Calculated properties

Formula & Method & Remark & Result \\
\hline
W-site Nb next to a S-site P in an unsupported 2H-WS$_2$ monolayer & rev-vdW-DF2 & not checked against measurements & formation energy when neutral (from bcc Nb, black P, bcc W and α-S) 1.59 eV \\
F_S in free-standing puckered monolayer GeS & HSE & not checked against measurements & formation energy when neutral (from F2 gas and α-S) -1.14 eV \\
Sn on B's site beside O on N's site in free-standing monolayer h-BN & r2SCAN+rVV10 & depends on the cell's size; not checked against measurements & formation energy when neutral (from α-Sn, O2 gas, α-B and N2 gas) 2.19 eV \\
an adatom of H on free-standing monolayer WSi2N4 & r2SCAN+rVV10 & not checked against measurements & formation energy when neutral (from H2 gas) 1.57 eV \\
Ti on W's site in free-standing monolayer WSe2 (2H) under 2% biaxial compression & rev-vdW-DF2 & not checked against measurements & formation energy when neutral (from hcp Ti and bcc W) -0.54 eV \\
interstitial Mn inside the layer in free-standing monolayer 2H-MoTe2 & r2SCAN+rVV10 & not checked against measurements & formation energy when neutral (from α-Mn) 0.88 eV \\
NO on Se's site in free-standing monolayer 1T-PtSe2 & HSE & depends on the cell's size; a hybrid suits the metal reservoir poorly; not checked against measurements & formation energy when neutral (from N2 gas, O2 gas and solid Se) 1.96 eV \\
an adatom of Re on free-standing monolayer 2H-MoS2 & r2SCAN+rVV10 & the same atoms are lower as another defect; not checked against measurements & formation energy when neutral (from hcp Re) 5.85 eV \\